## titanium arsenide (P-6m2), biaxial ε_∥ = -3%, (0001) plane
HSE06 results
remark: without LO-TO splitting
highest Γ-point phonon frequency: 272 cm-1

## LaCr2Si2C (P4/mmm)
HSE06 results
near-Fermi-level density of states (DOS, window half-width ≈ 0.4 eV): 0.346 states/eV per atom